Calculated properties

formula  space group  case  theory  result
Ti2Ga3Al  I-4m2  -  r2SCAN  bulk modulus 118 GPa
iridium telluride IrTe$_2$  P$\bar{3}$m1  -  rev-vdW-DF2  formation energy -0.2 eV/atom
Al$_2$BeSiN$_4$  Pc  temperature: 300  HSE06  lattice thermal conductivity along c at 300 K by the Boltzmann equation in HSE06 127.32 W/(m K)
Ca$_3$LaIn$_4$ intermetallic  R$\bar{3}$m  -  PBEsol  logarithmic mean energy of the phonons that couple 7.7 meV; London penetration depth without defects 58 nm; coherence length without defects 831 nm; product of λ and the phonons' mean square energy 57 meV²